First-principles data

SrSc2TiS6 (P21/c) was studied in r2SCAN, where its density equals 3.20 g/cm³, its energy above competing phases equals 25 meV/atom and its cohesive energy equals 5.27 eV/atom.

Within r2SCAN, Ca5Zr3Ge6SiTeO28 (P1) is found to have a density of 5.28 g/cm³, an energy above competing phases of 22 meV/atom and a cohesive energy of 5.74 eV/atom.

Within r2SCAN+rVV10, IrV2O7 (Pnma) is found to have a density of 6.59 g/cm³, an energy above competing phases of 23 meV/atom, a cohesive energy of 5.77 eV/atom and a states at Fermi level of 0.21 per eV per atom.

Within r2SCAN+rVV10, AuNbS2 (R-3m) (NSP calculation) is found to have a density of 7.94 g/cm³, a cohesive energy of 5.02 eV/atom and a states at Fermi level of 0.378 per eV per atom.

Y3Rh2Sb3 (C2/m) was studied in r2SCAN, where its density equals 7.34 g/cm³, its cohesive energy equals 5.01 eV/atom and its states at Fermi level equals 0.482 per eV per atom.

Within r2SCAN, CuZnAuS2 (R3m) is found to have a density of 6.52 g/cm³, an energy above competing phases of 106 meV/atom and a cohesive energy of 3.34 eV/atom.

Within r2SCAN+rVV10, ZnGe3Sb2 (Pmma) is found to have a density of 5.56 g/cm³, an energy above competing phases of 42 meV/atom, a cohesive energy of 3.23 eV/atom and a states at Fermi level of 0.08 per eV per atom.

VZn2 (I4/mmm) was studied in r2SCAN, where its density equals 7.28 g/cm³, its cohesive energy equals 2.66 eV/atom and its states at Fermi level equals 0.309 per eV per atom.

Within r2SCAN, Ge2ON2 (Pnnm) is found to have a density of 4.47 g/cm³, an energy above competing phases of 63 meV/atom and a cohesive energy of 4.63 eV/atom.

Within r2SCAN, SrAl3B (P4mm) is found to have a density of 3.05 g/cm³, an energy above competing phases of 23 meV/atom, a cohesive energy of 4.06 eV/atom and a states at Fermi level of 0.22 per eV per atom.

Within r2SCAN+rVV10, ScIn3Se6 (P-4m2) is found to have a density of 5.37 g/cm³, an energy above competing phases of 12 meV/atom and a cohesive energy of 3.82 eV/atom.

CoSnNbO6 (Pnc2) (NSP calculation) was studied in r2SCAN+U+rVV10, where its density equals 6.37 g/cm³.

Mo2FeRu2Si (P-6m2) was studied in r2SCAN, where its density equals 9.45 g/cm³, its energy above competing phases equals 368 meV/atom, its cohesive energy equals 5.47 eV/atom and its states at Fermi level equals 0.80 per eV per atom.

Within r2SCAN+rVV10, NiAlSb (P4/nmm) is found to have a density of 6.76 g/cm³, an energy above competing phases of 236 meV/atom, a cohesive energy of 4.03 eV/atom and a states at Fermi level of 0.29 per eV per atom.

Within r2SCAN+rVV10, AlCrGeSe5 (P21/c) is found to have a density of 4.36 g/cm³, an energy above competing phases of 19 meV/atom and a cohesive energy of 3.81 eV/atom.

Si2Se3 (R-3c) was studied in r2SCAN+rVV10, where its density equals 3.71 g/cm³, its energy above competing phases equals 21 meV/atom and its cohesive energy equals 3.98 eV/atom.

Ti4CN (P21/c) was studied in r2SCAN, where its density equals 4.74 g/cm³, its energy above competing phases equals 0 meV/atom, its cohesive energy equals 6.30 eV/atom and its states at Fermi level equals 0.53 per eV per atom.

Within r2SCAN+rVV10, NiSi2S5 (I212121) is found to have a density of 2.80 g/cm³, an energy above competing phases of 60 meV/atom and a cohesive energy of 4.38 eV/atom.

Within r2SCAN+rVV10, Sn5Te4 (P3m1) is found to have a density of 6.33 g/cm³, an energy above competing phases of 12 meV/atom, a cohesive energy of 3.28 eV/atom and a states at Fermi level of 0.03 per eV per atom.

La3Mg3PdGe2 (P-62m) was studied in r2SCAN, where its density equals 5.55 g/cm³, its energy above competing phases equals -44 meV/atom, its cohesive energy equals 3.96 eV/atom and its states at Fermi level equals 0.61 per eV per atom.

Within r2SCAN, HfPt6In (Fm-3m) is found to have a density of 18.90 g/cm³, an energy above competing phases of 40 meV/atom, a cohesive energy of 6.14 eV/atom and a states at Fermi level of 0.44 per eV per atom.

Within r2SCAN+rVV10, zirconyl oxalate (C2/c) is found to have a density of 3.26 g/cm³, an energy above competing phases of 98 meV/atom and a cohesive energy of 6.56 eV/atom.

Within r2SCAN+U+rVV10, AlTiS3 (I41/amd) is found to have a density of 2.91 g/cm³ and an energy above competing phases of 5 meV/atom.

Within r2SCAN, Co2GaB (Amm2) is found to have a density of 8.20 g/cm³, an energy above competing phases of 156 meV/atom, a cohesive energy of 4.70 eV/atom and a states at Fermi level of 0.32 per eV per atom.

Within r2SCAN, ZrNbSi2 (P-1) is found to have a density of 6.00 g/cm³, an energy above competing phases of 82 meV/atom, a cohesive energy of 6.15 eV/atom and a states at Fermi level of 0.42 per eV per atom.

VFeRhGa (F-43m) was studied in revTPSS, where its density equals 9.20 g/cm³ and its states at Fermi level equals 0.56 per eV per atom.

Within r2SCAN, TiVPd2Si2 (Pmn21) is found to have a density of 7.06 g/cm³, a cohesive energy of 5.19 eV/atom and a states at Fermi level of 0.212 per eV per atom.

BaTaAg (Pmma) was studied in r2SCAN, where its density equals 7.85 g/cm³, its energy above competing phases equals 96 meV/atom, its cohesive energy equals 4.37 eV/atom and its states at Fermi level equals 0.94 per eV per atom.

Al4SiC2 (R-3m) was studied in r2SCAN, where its density equals 2.87 g/cm³, its energy above competing phases equals 94 meV/atom, its cohesive energy equals 4.96 eV/atom and its states at Fermi level equals 0.19 per eV per atom.

Within r2SCAN, Zn2TiMoN4 (R-3m) is found to have a density of 6.52 g/cm³, a cohesive energy of 4.72 eV/atom and a states at Fermi level of 0.302 per eV per atom.

Mo5Si2 (P1) was studied in r2SCAN, where its density equals 8.73 g/cm³, its energy above competing phases equals 51 meV/atom, its cohesive energy equals 5.65 eV/atom and its states at Fermi level equals 0.46 per eV per atom.

CaAg2HfO4 (P42/nnm) was studied in r2SCAN, where its density equals 5.15 g/cm³, its energy above competing phases equals 274 meV/atom and its cohesive energy equals 5.26 eV/atom.